| Compound | System | Method | Remark | Energy relative to the polar form [meV per 4-atom cell] |
|---|---|---|---|---|
| an SnS-type monolayer of PbSnSSe (Sn and S above, Pb and Se below) | in a form with no polar shift, on the polar form's lattice | r2SCAN | not checked against measurements | 136.97 |